Simulation summary

Q: What does r2SCAN+U give for monoclinic Ca1 O6 V4 (P21/m)?
A: The maximum sphere-projected spin moment is 1.77 Bohr magnetons and the E(best non-AM order) − E(best AM order) is -139 meV per magnetic atom.